Substitutional P on the Te site (next to 3 Ga) in InGaTe2 (P-6m2, no. 187) (sublattice concentration 1/16) was studied in PBE+D3 (remark: doubtful: it includes the strain energy of another functional's geometry), where its ΔE_sub equals 0.79 eV. Within DFT-LDA, Ge substituting for Sn in SnSi4C5 (P3m1) (1 in 4) is found to have a ΔE_sub of -1.93 eV. Within GGA-PBEsol, substitutional Si on the Ga site (site 3 of 5) in Ga5AlAs6 (P3m1, no. 156) (sublattice concentration 1/15) is found to have a ΔE_sub of 1.19 eV. Within PET-MAD-S 1.6 (machine-learned potential), substitutional Cd on the Ag site (site 8 of 9) in Mg3Ag13 (P4mm, no. 99) (sublattice concentration 1/26) is found to have a ΔE_sub of -0.02 eV.